Computed values

Y-doped layered hexagonal AlN (33.3% of cation sites, layers held flat), epitaxially strained to the (0001) plane of the wurtzite phase at -3% biaxial strain, single Al32Y16N48 SQS by r2SCAN+rVV10 => effective coordination number (ECN) of Al 3.3, average first-shell bond length of Al 1.831 angstrom, effective coordination number (ECN) of Y 3.9, average first-shell bond length of Y 2.211 angstrom, effective coordination number (ECN) of N 2.7, average first-shell bond length of N 1.865 angstrom
a-HfO2-coated a-Al2O3, Hf atom (bonded to 8 O at 2.06 to 2.54 Å; 2.7 Å from the defect's centre; 3.0 Å into the amorphous HfO2 from the interface) at interstitial H (charge +1; 1.9 Å into the amorphous HfO2 from the interface) in a stack by HSE06 ΔSCF (remark: atoms' shifts narrowly missed their lab check; one small model of the interface; includes a wider rearrangement of the stack; the frozen core made Hf's shifts 21% too large in test molecules) => Hf 4f chemical shift from the average binding energy in the bulk-like region of the amorphous HfO2 in the absence of the defect 0.44 eV
H_O (one H on an O site) in amorphous In-Ga-Sn oxide with In:Ga:Sn = 4:1:1, site mean, E_F set to the CBM, μ values = ½E(O2) and ½E(H2) by r2SCAN (remark: a learned potential made the glass; not checked against measurements) => formation energy of the defect in the +1 charge state 2.85 eV
rearranged form of amorphous Al2O3 with F, one impact of a neutral 25 eV H atom, incident along the normal, on a line that passes 1.32 Å from F 0.7 Å above the top and 1.45 Å from Al 0.5 Å below the top, slab at 0 K, depths below the host's highest atom, negative above it by r2SCAN molecular dynamics (remark: one trajectory, not a mean; a learned potential made the glass) => depth of the incident particle at 5.7 fs 0.52 angstrom, depth of the incident particle at 6.5 fs 1.00 angstrom, depth of the incident particle at 10.3 fs 1.31 angstrom, depth of the incident particle at 13.4 fs 0.46 angstrom, depth of the incident particle at 16.4 fs -0.53 angstrom, depth of the incident particle at 20.3 fs -1.96 angstrom